{"compound": "Ti3AuH3", "space_group": "Pm-3n", "system": "r2SCAN structure", "method": "r²SCAN", "product ρλ of resistivity and mean free path (constant mean free path) [×10⁻¹⁶ Ω m²]": 17.1}
{"compound": "H2 on an initially clean (10-10) surface of AlN", "system": "coverage 1.08 per nm², reacted: split into H (on N) and H (on Al), 1 H-H bond opened", "method": "ωB97M-V//r²SCAN+rVV10", "remark": "not checked against measurements; other products may be lower", "reactive adsorption energy from the gas (negative if exothermic) [eV]": -1.40}